Calculated properties

According to r²SCAN, interstitial H near the interface of orthorhombic Hf0.5Zr0.5O2(100) on amorphous SiO2 (6.2 Å into the orthorhombic Hf0.5Zr0.5O2 from interface 2, bonded to 1 O at charge +1, bonded to 1 Hf + 1 Zr at charge -1) (remark: one site in one model; a metastable level in HSE06; the H stays a proton, with its electrons on the stack's own atoms; the same calculation in HSE06 missed its lab check) has a defect charge transition energy (0/-1) above the valence band edge of orthorhombic Hf₀.₅Zr₀.₅O₂ of 1.71 eV.

At the HISS level, a V_O–2F complex near the o-Hf₀.₅Zr₀.₅O₂(100)/a-Al₂O₃ interface (z = 0.7 Å into amorphous Al₂O₃, with z = 0 at interface 1) (remark: one site in one model; a metastable level in HSE06; the same calculation in HSE06 missed its lab check) shows a defect charge transition energy (+1/0) above the valence band edge of orthorhombic Hf₀.₅Zr₀.₅O₂ of 1.68 eV.